## hexagonal B1 Pt2 Y1 [P6$_2$22, No. 180]
DFT-r2SCAN results
highest phonon energy: 87 meV

## hexagonal Al1 C2 Hf4 Sn1 [P-6m2, No. 187]
PBEsol + spin-orbit coupling results
highest phonon energy: 79 meV

## tetragonal Ga1 Ni4 Sc5 [P4/mmm, No. 123]
DFT-r2SCAN results
highest phonon energy: 35 meV

## monoclinic Ba3 Ga4 Si2 [C2/m, No. 12]
DFT-r2SCAN results
highest phonon energy: 40 meV

## rhombohedral Ca2 Ir1 Si1 [R3m, No. 160]
PBEsol + spin-orbit coupling results
highest phonon energy: 48 meV

## Nd2RhSi3 [P6/mmm]
DFT-r2SCAN results
highest phonon energy: 54 meV

## silver subfluoride (Ag$_2$F)
DFT-r2SCAN results
highest phonon energy: 34 meV

## C15 ZrMo$_2$ [Fd-3m, No. 227]
DFT-r2SCAN results
highest phonon energy: 40 meV

## hexagonal Al1 C2 Ta3 [P6$_3$/mmc, No. 194]
DFT-r2SCAN results
highest phonon energy: 87 meV

## cubic B12 Hf1 [Fm-3m, No. 225]
PBEsol + spin-orbit coupling results
highest phonon energy: 140 meV

## Ca5Pd6Ge6 [Im-3m]
DFT-r2SCAN results
highest phonon energy: 31 meV

## stibnite Sb$_2$S$_3$ [Pnma, No. 62], p-type transport
PBEsol on HSE06 bands + spin-orbit coupling results
highest phonon energy: 42 meV

## tetragonal In1 Pd5 S1 [P4/mmm, No. 123]
DFT-r2SCAN results
highest phonon energy: 34 meV

## orthorhombic Nb1 Pt2 Ta1 [Cmmm, No. 65]
PBEsol + spin-orbit coupling results
highest phonon energy: 32 meV

## cubic B6 La1 [Pm-3m, No. 221]
DFT-r2SCAN results
highest phonon energy: 160 meV